When Cu16Cd7FeO32 (space group I-4, No. 82) is calculated with r2SCAN+U (remark: the magnetic order is undecided), the total magnetic moment per atom is 0.08 μB per atom. We ran r2SCAN+rVV10 on AgZnInTe3 (space group Cm, No. 8) and found that its G is 16 GPa and its Young's modulus is 44 GPa.